Calculated properties

O-site vacancy in an amorphous InGaZnO4 model cooled at 270 K/ps, 168-atom model no. 2, EF = E_CBM, chemical potential from ½O2 / HSE06 (remark: a learned potential made the glass; not checked against measurements; corrected for the glass's own relaxation) / formation energy at the most stable site (charge +2) 1.94 eV
bare Si(100), with buckled dimers (p(2×2)), etch step PF3(g) → F (on 1 Si) + PF2 (on 1 Si) (PF3 breaking its P-F bond), 1.18 nm² cell / r²SCAN+rVV10 (remark: so low a frequency is only rough) / lower bound on the transition state's imaginary frequency 109 cm-1
(K, Ta) co-doped Ruddlesden-Popper Sr3Ti2O7 (1 K on Sr sites and 1 Ta on Ti sites per 2 formula units), lowest arrangement found, stress-free, space group Amm2 / DD-PBE0 on r²SCAN+rVV10 geometries (remark: not checked against measurements) / calculated band gap 3.74 eV
the reaction TaCl5* + H* → TaCl4* + HCl* on Si-terminated TaSi2(10-12) / harmonic transition-state theory on optB88-vdW//rev-vdW-DF2 (remark: the same calculation in rev-vdW-DF2 missed its lab check on barriers) / log10 of the forward rate constant in s⁻¹ (200 °C, per site at unit coverages) -2.4 / log10 of the forward rate constant in s⁻¹ (300 °C, per site at unit coverages) 0.4 / log10 of the forward rate constant in s⁻¹ (400 °C, per site at unit coverages) 2.4 / log10 of the backward rate constant in s⁻¹ (300 °C, per site at unit coverages) 7.1
missing O atom near the interface of an Al2O3 film on GaN(0001), amorphous Al2O3 on GaN(0001) (Ga face), interface no. 1, 3.1 Å from the interface into the Al2O3, site with 3 Al nearest neighbours / TASK (remark: one site in one model; not converged with the cell's size; a lower structure may be missing; the same calculation in HSE06 missed its lab check) / transition level above valence band of GaN (+2/0) 2.52 eV
methylated a-SiO2 representing SiOCH, with surface densities of 2.8 nm⁻² for Si-CH3 and 1.4 nm⁻² for OH, RuO4 adsorbed, 1.45 nm² supercell / transition-state theory on rev-vdW-DF2//r²SCAN+rVV10 (remark: not checked against measurements; a lower, reacted state exists; one patch of a glass that a learned potential made; the slab may have a lower form) / Arrhenius activation energy of molecular desorption (250 °C) 0.37 eV / log10 of the rate constant of molecular desorption in s⁻¹ (150 °C) 11.0 / log10 of the rate constant of molecular desorption in s⁻¹ (250 °C) 11.9 / log10 of the rate constant of molecular desorption in s⁻¹ (350 °C) 12.5 / log10 of the rate constant of molecular desorption in s⁻¹ (450 °C) 12.8
bare TiN(100), reaction [C4H9S]* + MoOCl4 → Cl* + [C4H9S]MoOCl3* at a full inhibitor layer of butanethiol (bound by BuSH → C4H9S* + ½ H2; 5.6 per nm²), less one molecule per cell,, 1.78 nm² cell / optB88-vdW//r²SCAN+rVV10 (remark: not checked against measurements; in the adsorbed product the ligand only bridges to the surface; other bonds change too; the reference layer relaxed to a lower form) / reaction energy (from the separated reactants to the adsorbed products) -1.43 eV
dissociative electron attachment to gas-phase RuH2(CO)4 producing RuH2(CO)3⁻ and CO / ωB97M-V//ωB97X-D3(BJ) (remark: not checked against measurements) / thermochemical threshold energy at 0 K -0.03 eV
otherwise clean Si0.5Ge0.5(001)-(2×1) coherently strained to Si (−2.0% strain), reaction SiH2CH3* → SiH(CH3)* + H* (decomposition of an adsorbed fragment; the group's H moves to a surface Si atom that is three or more bonds from its site, and its Si atom bonds to a surface Ge atom that is two bonds from its site) at the two atoms of one dimer (Si-SiH2CH3 and Si-H), 2.36 nm² surface cell / HSE06-D3(BJ)//r²SCAN+rVV10 (remark: not checked against measurements; one random arrangement of the alloy) / reaction energy (to the product, at the best site found) -0.55 eV
OH-terminated amorphous Al2O3 (7.2 OH nm⁻²), reaction Mo(CO)6 → Mo(CO)5* + CO at a full inhibitor layer of (dimethylamino)trimethylsilane (bound by SiMe3(NMe2) + H* → SiC3H9* + C2H7N; 2.7 per nm²), less one molecule per cell,, 1.11 nm² supercell / r²SCAN+rVV10 (remark: one patch of a glass that a learned potential made; the slab has a lower form) / reacting Mo-O distance at the transition state 2.81 Å / reacting Mo-C distance at the transition state 2.80 Å
(Y, Ta) co-doped SrTiO3 perovskite (1 Y and 1 Ta on Ti sites per 8 f.u.), minimum-energy configuration among those sampled, fully optimized, P1 symmetry, a ≤ b ≤ c in pseudocubic notation / LDA (remark: not checked against measurements; omits the quantum motion that keeps real SrTiO3 non-polar; includes local shifts around the defects) / mean polar displacement of Ti along a 0.065 Å / mean polar displacement of Ti along b 0.072 Å / mean polar displacement of Ti along c 0.119 Å
monoclinic Ga2O3, Ga-site Tc, Ga site type: 6 × O at mean 2.00 Å, spin polarization 3 μB at q = +1 and 2 μB at q = 0 / DD-r²SCAN (remark: the host also self-traps holes; such values missed their lab check) / emission width at 0 K (hole capture at charge 0) 0.55 eV
Mo2N (space group I4_1/amd), Ti interstitial migration / optB86b-vdW on r²SCAN geometries (remark: not checked against measurements; the host's order may not be its lowest; the perfect host can distort, which makes this less sure; a lower, rearranged form of the interstitial may be missing; a lower path may be missing) / migration barrier (along [100]) 0.32 eV / migration barrier (in all three dimensions) 0.53 eV / solution energy at the highest saddle (against bulk Ti) 4.71 eV
isolated Sn atom on a suspended pristine 1T-HfSe2 monolayer / HSE06+rVV10 on r²SCAN+rVV10 geometries (remark: not checked against measurements; may not be converged; assumes that the spin changes freely) / barrier to pass through the sheet from where it lands 3.41 eV
amorphous form of In2O3, O atom (bonded to 3 In at 2.12 to 2.26 Å), sample 3, generated by quenching, no defect introduced / HSE06 on r²SCAN geometries (remark: such values missed their lab check; a learned potential made the glass; the sign means little, as η is near 1) / quadrupole coupling C_Q of ¹⁷O 1.92 MHz
H2* + Cl* → HCl* + H* step on the Co/Si-terminated (100) facet of CoSi / r²SCAN+rVV10//rev-vdW-DF2 (remark: not checked against measurements; the slab's lower magnetic state isn't used) / reaction energy (each species adsorbed separately) 1.26 eV
4H-SiC, C-site B neighboring C-site B, 4H polytype, charge +1, spin 1/2, on the quasi-cubic site of C and the quasi-cubic site of C, about C1 symmetry, nucleus: B with 4 Si at 1.94 to 2.12 Å, part of the defect, 2.68 Å from the atom with the most spin / r²SCAN on HSE06 geometries (remark: probably depends on the cell's size; in a test radical the isotropic part was over 25% off the all-electron value) / isotropic ¹¹B hyperfine coupling a 13.9 MHz / axial ¹¹B hyperfine coupling b (A∥ = a + 2b) 6.96 MHz
single interstitial In atom in a-Ta2N, seeded in the largest open-volume sites and relaxed, site-averaged / RPBE on r²SCAN geometries (remark: the same calculation in r2SCAN missed its lab check; a learned potential made the glass; other atoms move most in some hops; single hops understate the barrier to diffusion) / barrier of the easiest single hop 1.79 eV / solution energy at the easiest hop's saddle (against bulk In) 3.34 eV
SiCl3F(a) → SiCl2F(a) + Cl(a) on the Si-terminated (110) face of Mo5Si3 / rev-vdW-DF2 / Si-Cl distance in the transition state (breaking bond) 2.21 Å / magnitude of the transition state's imaginary frequency (rigid slab) 78 cm-1 / net Bader charge on the adsorbate in the transition state -0.28 e / zero-point correction to the forward barrier -0.03 eV
reaction Mo(CH3NCH2)* → Mo* + CH3NCH2* on Si-terminated hexagonal MoSi2(10-11) / harmonic transition-state theory on RPBE//rev-vdW-DF2 (remark: the surface itself rearranges) / log10 of the forward rate constant in s⁻¹ (200 °C) -0.9 / log10 of the forward rate constant in s⁻¹ (300 °C) 1.4 / log10 of the forward rate constant in s⁻¹ (400 °C) 3.0 / log10 of the backward rate constant in s⁻¹ (300 °C, per site at unit coverages) 6.4
an isolated pair of neutral Li and Na atoms, lowest electronic state found, relative to the separate atoms / scalar-relativistic CCSD(T) (remark: not checked against measurements) / interaction energy (1.2 Å apart) 5.412 eV / interaction energy (1.3 Å apart) 3.877 eV / interaction energy (1.4 Å apart) 2.835 eV / interaction energy (1.5 Å apart) 2.079 eV / interaction energy (1.6 Å apart) 1.496 eV / interaction energy (1.8 Å apart) 0.632 eV
amorphous In-Zn-O with In:Zn = 2:1, O atom (neighbours In at 2.09 Å (which has 4 O), In at 2.15 Å (6 O), In at 2.16 Å (3 O); 2.3 Å from the defect) at an O vacancy (charge 0; the missing O was bonded to 2 In and 2 Zn; nearest metals In at 1.7 Å, Zn at 2.2 Å, In at 2.4 Å, Zn at 2.6 Å and Zn at 3.3 Å) / LAK on r²SCAN geometries (remark: such values missed their lab check; a learned potential made the glass) / quadrupole coupling C_Q of ¹⁷O 4.93 MHz / field-gradient asymmetry η 0.14
an adlayer of atomic Br on Mo(110), 1.12 nm² cell / rev-vdW-DF2 / work function (8.0 per nm²) 4.31 eV / mean Bader charge per adsorbate (8.0 per nm²) -0.47 e / work function (8.9 per nm²) 4.28 eV / mean Bader charge per adsorbate (8.9 per nm²) -0.46 e / work function (10.7 per nm²) 5.10 eV / mean Bader charge per adsorbate (10.7 per nm²) -0.41 e
In-Ga-Zn oxide (amorphous, 2:1:2 metal atomic ratio), In atom (bonded to 5 O; 2.60 Å from the defect) at interstitial H (charge +1; as a hydroxyl; nearest metals In at 2.6 Å, Zn at 2.7 Å, In at 2.7 Å, In at 2.7 Å and In at 2.8 Å) / r2SCAN (remark: not checked against measurements; a learned potential made the glass; without the cell's charged background, about 0.2 eV higher per unit of positive charge; with the core hole its sign may differ) / initial-state In 1s binding-energy shift (relative to its element's mean in the defect-free film) 0.34 eV / initial-state In 1s binding-energy shift (relative to the same atom without the defect) 0.09 eV
pristine (111) facet of Cu, ordered monolayer of the thiol C12H26S (R-SH → RS* + ½ H2, R = dodecyl), molecules packed at 4.55 per nm², 1 to a cell / rev-vdW-DF2 (remark: this kind of calculation missed its lab check; without the metal adatoms that real thiolates bind; such changes were mostly too negative) / change in work function on coating -1.10 eV
Ru (space group P6_3/mmc), vacancy-mediated migration of Al, occupying the Ru lattice site, associated with a missing Ru atom / r2SCAN (remark: not checked against measurements) / migration barrier (in all three dimensions) 2.10 eV / top of the highest hop in which the guest moves (above the lowest guest-vacancy pair) 0.89 eV / solute-vacancy binding energy (positive if they attract) 0.22 eV
Rh (space group Fm-3m), biaxial tension, εxx = εyy, σzz = 0, z ⊥ (100) / r2SCAN (remark: run without spin, though a magnetic state lies lower at the highest stress; past the first instability in r2SCAN) / strain normal to the plane (at 8% biaxial strain) -7.4 % / strain normal to the plane (at 9.3% biaxial strain) -8.9 % / strain normal to the plane (at 10% biaxial strain) -9.8 % / strain normal to the plane (at 10.5% biaxial strain) -10.7 % / strain normal to the plane (at 11% biaxial strain) -11.5 % / strain normal to the plane (at 12% biaxial strain) -13.7 %
CH3N(CH)CHCH(O)N(CH3)CH3 adsorbed on Co(0001) / rev-vdW-DF2 (remark: this method missed its lab check) / formation energy (against CH4(g), NH3(g), H2O(g) and H2(g)) 5.96 eV
an O vacancy in a stack of amorphous HfO2 between TaN(001) electrodes, 3.7 Å from the electrode's outer plane at interface 2, in the amorphous HfO2, at a site bonded to 3 Hf, 8.0×10¹³ per cm² / HSE06 (remark: one site in one model) / number of Bader electrons that the electrode gains from the defect 0.01 / shortest distance across the vacancy, Hf-Hf 3.17 Å
gaseous HfCp2Cl2, name: dichlorobis(cyclopentadienyl)hafnium / binary-encounter-Bethe (BEB) theory on Hartree-Fock orbitals with an ωB97M-V threshold (remark: not checked against measurements; Hartree-Fock's electronic state may differ from DFT's) / total electron-impact ionization cross section at 70 eV 30.6 Å² / total electron-impact ionization cross section at 100 eV 29.7 Å² / total electron-impact ionization cross section at 200 eV 23.4 Å² / total electron-impact ionization cross section at 500 eV 13.7 Å² / total electron-impact ionization cross section at 1000 eV 8.28 Å²
amorphous In-Ga oxide (In:Ga = 1:1), O atom (neighbours Ga at 1.92 Å (which has 4 O), Ga at 2.09 Å (5 O), In at 2.25 Å (6 O), In at 2.28 Å (6 O)), defect-free, quenched sample 1, 1 eV broadening, energy scale calibrated to ZnO's measured peak / r²SCAN with half a core hole (remark: not checked against measurements; a learned potential made the glass) / peak cross-section of the O K-edge absorption (1st of 3 peaks) 1.09 Mb / peak cross-section of the O K-edge absorption (2nd of 3 peaks) 1.10 Mb / peak cross-section of the O K-edge absorption (3rd of 3 peaks) 1.28 Mb
aqueous Ti-O scission with HCl as the etching species (TiF3-OTi(OH)3 cluster for TiO2), 3 additional explicit water molecules, 1 M preassociated etchant, incoming ligand binds to the metal first / ωB97M-V/C-PCM//B3LYP-D4 (remark: this method missed its lab check; includes the metal's uptake of water; the metal may hold too few waters; forms with a further bridge, which can be much lower, were left out) / Gibbs energy of the product complex relative to the separated reactants (25 °C) -27.0 kJ/mol